DFT results

Compound & System & Functional & Remark & Core-level Hf 4f7/2 binding-energy shift (relative to the substrate's own line) [eV] & Initial-state part of the Hf 4f7/2 shift (relative to the substrate's own line) [eV] & Final-state (screening) part of the Hf 4f7/2 shift (relative to the substrate's own line) [eV] \\
\hline
bare, unpassivated (001) surface of the monoclinic polymorph of HfO$_2$ & surface Hf atom (bonded to 6 O; 0.8 Å below the adsorbate-free surface's top heavy atom) beside intact adsorbed RuCp2, surface coverage 0.95 nm⁻² & r²SCAN ΔSCF on r²SCAN+rVV10 geometries & its lab check passed, but had no case like this; the surface is metastable, as it has a lower form; a bond of the surface opens; less sure for a transition metal in a compound & -0.25 & -0.35 & 0.10 \\